First-principles data

hydroxylated wurtzite ZnO(0001) with a bridging OH density of 5.6 × 10¹⁴ cm⁻², Al atom (in C4H10Al; bonded to 2 C, and to 2 O of the surface) of reacted AlEt3 (split into C4H10Al (on O) and C2H5 (on Zn)), adsorbate coverage of 0.92 per nm² by r2SCAN+rVV10 (remark: the slab has an unscreened polarization field; other products may be lower) -> shortest Al-C bond distance 1.97 Å, distance from Al to its farthest bonded C neighbor 2.07 Å, shortest Al(adsorbate)–O(surface) bond length 1.77 Å, d_max(Al–O_surf) 1.81 Å, perpendicular height above the outermost heavy atom of the adsorbate-free substrate 1.4 Å
tetragonal strontium titanium trioxide, Mg on the Ti site, total magnetization (μB): 1 for q = -1, 0 for q = -2 by DD-r2SCAN (remark: one charge is never the lowest (negative U); depends on the cell's size; may include a distortion of the host itself; such values missed their lab check) -> E_em for electron capture at q = -1 (vertical, if radiative) 1.92 eV, vertical absorption energy for exciting a valence band electron to the defect at charge -1 1.83 eV
gas-phase formation of Rh(CH3CH2O)(CO)2 and HCl from RhCl(CO)2 and CH3CH2OH by protonolysis by ωB97X-D3(BJ) -> entropy of activation at 298 K and 1 bar (singlet pathway, from separated reactants) -180.6 J/(mol K), ZPE correction to the singlet barrier height measured from the isolated reactants -11.2 kJ/mol
bare AlN(10-10), O atom (in C5H2F5O2; bonded to C, and to Al of the surface; accepting an H bond from O) of reacted hexafluoroacetylacetone (enol) (split into C5H2F5O2 (on Al and N) and F (on Al)), coverage 1.08 per nm² by PBEsol ΔSCF on r2SCAN+rVV10 geometries (remark: its lab check passed, but had no case like this; other products may be lower) -> O 1s BE (vs. E_vac of the adsorbate-free surface, one-point calibration to experiment) 536.97 eV
single Al adatom on monolayer MoSe2 by HSE06//r2SCAN+rVV10 (remark: the same calculation in r2SCAN+rVV10 missed its lab check on barriers) -> E_a for hopping along the fast-diffusion direction 0.250 eV
Pd in Fm-3m, in tension along [100], other stresses relaxed by PBEsol (remark: not checked against measurements; in r2SCAN an instability sets in before the peak) -> engineering tensile strain at peak stress 37.5 %
free-standing Hf0.5Zr0.5O2 slab (parent phase: polar orthorhombic Pca21, orientation: (100), cation layers: 4), polar c axis, alternating Hf and Zr planes, relaxed in-plane lattice parameters, as-cut areas used, clean surfaces labeled by the as-cut polarization by r2SCAN+rVV10 (remark: not checked against measurements; the film left that phase as it relaxed, and what it became depends on the search) -> higher principal in-plane strain relative to the bulk lattice, positive if tensile 8.76 %
a-Si4O5N2, reaction Si-N + HBr → Si-Br + H-N of one molecule with one Si-N bond, for a single 1.75 Å bond selected for its low transition-state energy, attacked Si coordinated by 2 O and 2 N, leaving N by 3 Si at 115° and 129° to that bond by rev-vdW-DF2 on r2SCAN+rVV10 geometries (remark: barely checked against measurements; a learned potential made the glass; probably about 0.2 eV too low, to judge by coupled cluster on molecules; the attacked bond doesn't fully break) -> transition-state energy relative to the gas-phase molecule and pristine glass 0.03 eV, reaction barrier measured from the molecule's most stable state beside the bond 0.41 eV
MoC in P-6m2, In migration by the interstitial mechanism by optB86b-vdW on r2SCAN geometries (remark: not checked against measurements) -> migration barrier within the (001) plane 2.20 eV, upper limit on the migration energy for diffusion in all three dimensions 3.96 eV, transition-state solution energy of In, highest saddle, vs. elemental bulk In 14.08 eV, ΔE (true interstitial − most stable form, on a host atom's site) 1.96 eV, migration barrier for purely interstitial diffusion, without occupying a host lattice site 3.35 eV
interstitial Ag in OSG (SiCOH) (a quarter of bridging linkages CH2), q = -1, ensemble mean over amorphous models, lowest-energy site in each by r2SCAN (remark: this method missed its lab check; the glass is a bond-switching model) -> d_NN of Ag 1.65 Å
α-In2Se3-like monolayer Ga2O3, concerted switching at fixed lattice vectors, initial configuration with the CN = 4 metal below and the CN = 6 metal above, s the path length through all atomic coordinates by r2SCAN+rVV10 (remark: not checked against measurements) -> signed height of the middle anion over the average metal z at s = 0.26 Å 0.24 Å, signed height of the middle anion over the average metal z at s = 0.52 Å 0.22 Å, signed height of the middle anion over the average metal z at s = 0.79 Å 0.19 Å, signed height of the middle anion over the average metal z at s = 1.06 Å 0.14 Å, signed height of the middle anion over the average metal z at s = 1.32 Å 0.10 Å, signed height of the middle anion over the average metal z at s = 1.62 Å 0.04 Å
bare Si0.5Ge0.5(100), with buckled dimers (p(2×2)), surface Ge atom (bonded to 3 Si, and to Pt of the adsorbate; 0.6 Å below the adsorbate-free surface's top heavy atom) beside reacted Pt(MeCp)Me3 (split into C8H13Pt (on Ge and Si) and CH3 (on Si)), coverage 0.82 per nm² by PBEsol ΔSCF on r2SCAN+rVV10 geometries (remark: its lab check passed, but had no case like this; one random arrangement of the alloy; a 3p hole stands in for the 3d one; other products may be lower) -> Ge 3d5/2 BE (vs. E_vac of the adsorbate-free surface, one-point calibration to experiment) 34.37 eV, ΔBE(Ge 3d5/2) vs. the substrate peak 0.44 eV
4H-carborundum, defect pair of the Si vacancy and F at an interstitial site, Si(k) site, total magnetization 2 μ_B (q = -1) and 1 μ_B (q = -2) by DD-r2SCAN (remark: the spin is unsure; such values missed their lab check) -> Franck–Condon energy E_FC in final charge state -1, from the ground-state geometry of initial charge state -2 0.36 eV, Huang–Rhys factor for lattice relaxation after the charge-state change -2 → -1, evaluated in charge state -1 9.6, effective phonon energy ħΩ in charge state -1, along the -1/-2 configuration coordinate 30 meV, Franck–Condon energy E_FC in final charge state -2, from the ground-state geometry of initial charge state -1 0.46 eV, Huang–Rhys factor for lattice relaxation after the charge-state change -1 → -2, evaluated in charge state -2 8.5, effective phonon energy ħΩ in charge state -2, along the -1/-2 configuration coordinate 48 meV
Nb_Pd point defect in a free-standing Cairo-pentagonal PdSe2 monolayer by r2SCAN+rVV10 (remark: the same atoms are lower as another defect; such values missed their lab check) -> acceptor ionization energy (0/-) 1.39 eV, trap depth E_c − E_t (0/-) 0.22 eV, (0/-1) charge transition level relative to the vacuum level -4.22 eV, trap level E_t − E_v (-/2-) 2.57 eV, trap depth E_c − E_t (-/2-) -0.96 eV, (-1/-2) charge transition level relative to the vacuum level -3.04 eV
ferroelectric orthorhombic hafnium(IV) oxide, defect pair of Zr on the Hf site and the O vacancy, charge -1, spin 1/2, on the O site with 4 Hf at a mean 2.18 Å, about C1 symmetry, nucleus: Hf with 6 O at 2.08 to 2.20 Å, 3.33 Å from the atom with the most spin by PBEsol on HSE06 geometries (remark: the electron may be partly the host's own) -> spin density integrated over the atom's Voronoi cell 0.117 electrons
reaction dmap* → CH3CHCH2N(CH3)CH3* + O* on Ni/Si-terminated NiSi(010) (axes b < a < c), dmap: 1-dimethylamino-2-propoxide by RPBE//rev-vdW-DF2 (remark: not checked against measurements) -> energy of reaction with all species adsorbed separately -1.12 eV
monoclinic ZrO2 (P21/c) alloyed with Al and V at 3.12% and 3.12% of the metal sites, respectively, stress-free, Zr30AlVO64 SQS supercell, one configuration by r2SCAN+rVV10 (remark: not checked against measurements) -> shortest edge length of the pseudo-cubic unit cell 5.125 Å, intermediate-length cell edge in the pseudocubic setting 5.165 Å, largest of the three pseudocubic cell lengths 5.335 Å
CH3CH2CHC on the Mo/Si-terminated (110) surface of tetragonal MoSi2 by r2SCAN+rVV10//rev-vdW-DF2 (remark: the same calculation in rev-vdW-DF2 missed its lab check) -> ΔE_form (ref. CH4(g) and H2(g)) 2.93 eV
Ni3Si in Pm-3m, Ta migration by the interstitial mechanism by optB86b-vdW on r2SCAN geometries (remark: not checked against measurements; a lower, disordered structure isn't counted) -> barrier to long-range 3D migration 1.95 eV, transition-state solution energy of Ta, highest saddle, vs. elemental bulk Ta 5.61 eV
Si(100)-(2×1), with one H on each dimer atom, C atom (in C4H10O2Sb; bonded to 3 H and C; one of 2 alike) of the adsorbed product of the step Si-H* + Sb(OEt)3 → Si-Sb(OEt)2* + EtOH, coverage 0.85 per nm² by r2SCAN ΔSCF on r2SCAN+rVV10 geometries (remark: its lab check passed, but had no case like this; the product may have lower forms; less sure, as electrons probably drifted into a level that the hole pulls down) -> C 1s BE (vs. E_vac of the adsorbate-free surface, one-point calibration to experiment) 289.42 eV
amorphous Al2O3 on an amorphous In3GaZn2O8 substrate, Al atom (bonded to 4 O at 1.78 to 1.89 Å; 1.9 Å from the defect's centre; 2.9 Å into the amorphous Al2O3 from the interface) at an O vacancy (charge 0; 3.3 Å into the amorphous Al2O3 from the interface) in a stack by HSE06 ΔSCF (remark: atoms' shifts narrowly missed their lab check; one small model of the interface; the frozen core made Al's shifts 12% off in test molecules) -> Al 2p CLS vs. mean BE inside defect-free a-Al2O3 -0.55 eV
LaCl3(10-10), reaction La(HCOO)2* + Cl* → La vacancy + LaCl(HCOO)2(g) at a top La atom (originally bonded to 8 Cl), 1.96 nm² cell by HSE06-D3(BJ)//r2SCAN+rVV10 (remark: not checked against measurements) -> desorption energy of the etching product 5.08 eV
hydrogenated amorphous silicon (a-Si:H) containing 10% hydrogen (H12Si108 supercell), one NH3 molecule, at one cell's bottleneck, in a ring of 16 Si atoms, centred 0.81 Å from the nearest atom of the undisturbed glass, closest contact H to H 1.64 Å by r2SCAN on r2SCAN+rVV10 geometries (remark: not checked against measurements; a learned potential made the glass; for the intact gas, which may also react with the glass) -> energy barrier for permeation from the gas phase to the highest saddle point on the most favourable path through the glass 1.30 eV, diffusion energy barrier ΔE_diff (top of the easiest pathway through the glass, with the lowest-energy site as zero) 2.27 eV
B on C's site near the interface of SiO2 on the polar faces of 4H-SiC, 1.3 Å into the 4H-SiC from interface 1, the Si face, (0001), of 4H-SiC against SiO2, at a site bonded to 4 Si by HSE06 (remark: one site in one model; shallow levels aren't counted) -> equilibrium charge state for E_F = E_VBM of 4H-SiC 0.00 e, stable charge state for E_F at the 4H-SiC conduction band minimum -1 e
bcc W Σ5 (310)[001] symmetrical tilt grain boundary containing Mo, GB solute coverage = 1.26 atoms nm⁻² by PBEsol (remark: the same calculation in r2SCAN missed its lab check) -> impurity segregation energy at its preferred segregation site, relative to its preferred site in bulk tungsten (negative if bound) -0.10 eV
CeO2 (ceric oxide) in Fm-3m, cubic, fluorite, sheared on the (001) plane in the [100] direction, all other stresses relaxed to zero by RPBE (remark: the same calculation in r2SCAN missed its lab check; in r2SCAN an instability sets in before the peak) -> ideal shear strength (first maximum of the true stress) 11.0 GPa
reaction HCOOH* → HCO* + OH* on Rh(111) precovered with 1.3 hfac per nm², 1.57 nm² cell, hfac: hexafluoroacetylacetonate by optB88-vdW//rev-vdW-DF2 (remark: the same calculation in rev-vdW-DF2 missed its lab check on clean surfaces' barriers; the barrier may be too high, as the path starts above the reactants' lowest state) -> reaction barrier measured from the adsorbed reactant 0.58 eV, reverse E_a relative to isolated adsorbed products 0.63 eV
Mo(C6H6)(CO)3 adsorbed on Mo(110) with an O precoverage of 9.1 nm⁻², slab area 1.75 × 10⁻¹⁴ cm² per cell by optB88-vdW//rev-vdW-DF2 (remark: the same calculation in rev-vdW-DF2 missed its lab check on clean surfaces; it may split as it lands) -> change in E_ads with respect to the pristine surface (positive = less strongly bound) 0.91 eV
a-InGaZnO (In:Ga:Zn = 5:1:3), O atom (bonded to 1 In and 3 Zn at 1.92 to 2.32 Å), defect-free quenched configuration #5 by HSE06 on r2SCAN geometries (remark: such values missed their lab check; a learned potential made the glass) -> ¹⁷O C_Q -0.62 MHz
C2/m β-Ga2O3 with 8.33% Bi-for-Ga substitution (3.2×10²¹ dopants per cm³), periodic supercell, dopant charge state q = 0, site next to 6 O, undoped r2SCAN cell parameters, SOC not included by LAK on r2SCAN geometries (remark: not checked against measurements) -> relative conduction band velocity at E_F assuming one electron per dopant (doped over undoped, with the dopant-array band-folding correction) 0.86, conduction-band unfolding weight at the nominal Fermi energy for one electron per impurity 68 %, Bi character of the conduction band at the Fermi level corresponding to one electron per dopant 7.8 %, projected weight of the undoped conduction band on the atom to be replaced, at the level one electron per dopant would reach 4.0 %
Cl-terminated α-cristobalite SiO2(101) (4.9 Cl/nm²), C atom (in C2H6Ga; bonded to 3 H and Ga; one of 2 alike) of reacted GaMe3 (split into C2H6ClGa (with Cl from the slab, with no bond to the surface) and CH3 (on Si)), adsorbate coverage of 0.61 per nm² by PBEsol ΔSCF on r2SCAN+rVV10 geometries (remark: not checked against measurements; other products may be lower) -> C 1s binding energy shift with respect to C bound to 3 H and one Ga in gaseous trimethylgallium -0.11 eV
gas-phase dissociation SiCl2(SMe)⁺ → SiCl2 + SMe⁺ (rearranged) by ωB97M-V//ωB97X-D3(BJ) (remark: not checked against measurements) -> ΔE of dissociation at 0 K 2.61 eV